Calculations on the reaction RuCpEt(CO)2 → C9H9O2Ru* + H* (by C-H scission; RuCpEt(CO)2 = dicarbonyl(cyclopentadienyl)(ethyl)ruthenium) at a full inhibitor layer of acetic acid (bound by AcOH → C2H3O2* + ½ H2; 7.6 per nm²), less one molecule per cell, on Ru (0001), bare (1.57 nm² cell) with r2SCAN+rVV10 (remark: not checked against measurements; a product has no bond to the surface, and might desorb; other bonds change too) yield a reaction energy from the separated reactants to the adsorbed products of 0.48 eV.
Calculations on Al(CH3)2Cl(a) → Al(CH3)Cl(a) + CH3(a) on the molybdenum (110) surface with RPBE//rev-vdW-DF2 (remark: this method puts whole depositions too far uphill; a pose with a barely broken bond is lower) yield a reaction energy E_rxn, non-interacting separate adsorbates of -0.26 eV.